Calculated properties

crystal, case, functional, remark, result
amorphous In-Ga-Zn oxide (In:Ga:Zn = 4:2:3), "O atom (bonded to 3 In and 1 Zn; 3.06 Å from the defect) at an O vacancy holding two H (charge 0; as two H on metals; the missing O was bonded to 1 In, 1 Ga and 2 Zn; nearest metals Ga at 1.6 Å, Zn at 1.9 Å, In at 2.5 Å, Zn at 2.7 Å and Zn at 3.4 Å)", DFT-r2SCAN, not checked against measurements; a learned potential made the glass; with the core hole its sign may differ, "O 1s binding energy shift in the initial-state approximation, relative to the O mean in the pristine film 0.07 eV; initial-state chemical shift of the O 1s XPS binding energy from the same atom's defect-free value -0.23 eV"
a-InZnO (In:Zn = 5:1), "O atom (bonded to 3 In and 1 Zn; 3.14 Å from the defect) at an O vacancy with one H 4.1 Å away (charge +1; as H on metal; the missing O was bonded to 4 In; the metals nearest to the vacant site are In at 2.2 Å, In at 2.3 Å, In at 2.5 Å, In at 2.7 Å and Zn at 2.9 Å)", DFT-r2SCAN, such values missed their lab check; a learned potential made the glass, NQCC C_Q for ¹⁷O 2.52 MHz; asymmetry parameter of the nuclear quadrupole interaction 0.47
O interstitial near the Ge(001) interface with HfO2, "0.5 Å into the Ge from interface 1, the upper (001) face of Ge against HfO2, bonded to 2 Ge at charge +2, bonded to 1 Ge + 1 Hf at charge -2", HISS, one site in one model; a metastable level in HSE06; includes a wider rearrangement of the stack; not converged with the cell's size; the same calculation in HSE06 missed its lab check, defect level (+1/0) above E_V of germanium 0.22 eV
post-reaction complex of the ligand exchange RuF5 + TiCl4 → RuClF4 + TiCl3F in the gas phase, quartet, ωB97X-D3(BJ), -, entropy change from the isolated reactants at 298 K and 1 bar -159.5 J/(mol K); length of the additional Ru-Cl bond between the two reactants 2.39 Å; Mayer bond index of the additional Ru–Cl bond joining the two reactants 0.65; length of the additional F-Ti bond between the two reactants 2.01 Å; Mayer bond index of the additional F–Ti bond joining the two reactants 0.36; sum of Hirshfeld charges on the atoms of the first reactant -0.19 e